Ga2AsBi (I-42d) | PET-OMat-S (machine-learned potential) | E_form: -0.12 eV atom⁻¹
AgCuAl (P21/m) | MACE-MPA-0 (machine-learned potential) | E_form: -0.09 eV atom⁻¹
Ni5Pt4 (I4/mmm) | PET-OMat-S (machine-learned potential) | E_form: -0.07 eV atom⁻¹
CsRbH2Br4 (I422) | vdW-DF-cx | E_form: -1.42 eV atom⁻¹